rev-vdW-DF2 on r2SCAN+rVV10 geometries gives the reaction Zr-O + H2O → Zr-OH + H-O of one molecule with one Zr-O bond in amorphous ZrO2 (at one 2.05 Å bond picked as typical, with the attacked Zr bonded to 7 O, and the leaving O to 3 Zr at angles of 98° and 140° to the bond) (remark: the same calculation in r2SCAN+rVV10 missed its lab check on reaction energies; a learned potential made the glass; other bonds change too; the search is unsure in glasses with a metal; the attacked bond doesn't fully break) a reaction energy (from the free gas and the empty glass, negative if favourable) of 0.30 eV.

LDA gives Mg-doped monoclinic HfO$_{2}$ (P21/c) with Mg on 3.12% of cation sites and charge-compensating vacancies on 1.56% of O sites (on a (001) polar-phase template at +2% epitaxial strain, in its own energetically favored orientation, one Hf$_{31}$MgO$_{63}$ quasirandom configuration) (remark: not checked against measurements) a shortest edge of the pseudocubic cell of 5.073 Å, a middle edge of the pseudocubic cell of 5.075 Å and a longest edge of the pseudocubic cell of 5.277 Å.

HSE06 gives N in an interstitial position in beta-Ga$_{2}$O$_{3}$ (charge +1, spin 1, about Cs symmetry, nucleus: N with 1 O at 1.22 Å and 2 Ga at 2.04 to 2.05 Å, part of the defect and with the most spin) a net p spin on the atom (in its PAW sphere) of 0.731 electrons.

r2SCAN predicts that self-trapped holes (a peroxide at charge +2) in amorphous InGaZnO4 (charge +2, as a peroxide ion, with O bonded to Ga at 1.89 Å, In at 2.35 Å, and O bonded to Zn at 2.01 Å, In at 2.21 Å) (remark: a learned potential made the glass) has a O-O bond length of 1.493 Å, a highest harmonic wavenumber of the defect's atoms, with the host held of 879 cm-1 and a mean Bader charge of that O of -0.72 e.